Calculated properties

Within r2SCAN, S_As (site 1 of 4) in As4CdIn4Se [#160] (1 out of 16) is found to have a calculated energy separation between the highest filled and lowest empty states of 0.000 eV.
Within LDA, BiCsNaTl [#160] is found to have a calculated widest DOS gap near the Fermi level EF of 0.477 eV and a calculated energy separation between the highest filled and lowest empty states of 0.477 eV.
Within r2SCAN, Ti_Y in AgMg2Y [#63] (1 out of 8) (remark: doubtful) is found to have a net μ_spin per cell of 1.708 Bohr magnetons.
Within r2SCAN, Au_Mg in Ag4CaMg [#216] (1 out of 4) is found to have a near-Fermi-level density of states (DOS, window half-width ≈ 0.4 eV) of 0.435 states/eV per atom.
Within r2SCAN+D3(BJ), O7Si2V2 [#12] is found to have a calculated widest DOS gap near the Fermi level EF of 0.760 eV and a calculated energy separation between the highest filled and lowest empty states of 0.460 eV.
Within r2SCAN, Cd_Zn^{0} in CdMgO3Zn [#12] (36-atom supercell, referenced to the pure elements) is found to have a formation energy of 1.01 eV.
V_S^{0} (site 2 of 2) in CrKS2 [#160] (supercell size: 28 atoms) was studied in HSE06 (remark: doubtful), where its calculated widest DOS gap near the Fermi level EF equals 0.892 eV.
Within MACE-MPA-0 (machine-learned potential), FeGeMn [#62] is found to have a G_VRH of 49.74 GPa, a Young's modulus (Voigt–Reuss–Hill average) of 132.8 GPa and an isotropic Poisson ratio (VRH) of 0.335.
Within HSE06, a HNa2PZn(010) slab [#11] (9.9 Å thick film) is found to have an electron affinity of 2.01 eV.
Within MACE-MPA-0 (machine-learned potential), Fe_Cr in Cr4MoPt [#216] (1 out of 16) is found to have a ΔE_sub of 0.21 eV.
Within r2SCAN, In_Hg in Cu2HgSSiTe3 [#8] (1 out of 4) is found to have an a of 8.597 angstrom, a cell length b of 8.529 angstrom, a c of 7.018 angstrom, an average bond length at the dopant site (4 nearest neighbors) of 2.866 angstrom and a ΔV/V (per-atom volumes) of 0.786 %.
Within LDA, Ge_Ga (site 1 of 6) in As4Ga6PSb [#8] (1 out of 18) is found to have a calculated energy separation between the highest filled and lowest empty states of 0.000 eV.
Within PBEsol, a Ba6PtS5(010) slab [#12] (6.7 Å thick film) is found to have a calculated E_gap of 0.88 eV.
a Mg2NiO3(11-20) slab [#164] (4.5 Å thick film) was studied in HISS (remark: doubtful: the run may have ended in a false, metastable or unconverged electronic or spin state), where its magnetic moment equals 0.22 Bohr magnetons per atom.
a CoNi2Pt(100) slab [#119] (5.4 Å thick film) was studied in HISS (remark: doubtful: the cells may be in different spin or electronic states, so their differences needn't come from the stated change), where its workfunction equals 4.50 eV.
A 2D slab of Co2Se3Ti [#11] (2-layer-thick film) was studied in rVV10, where its workfunction equals 5.06 eV.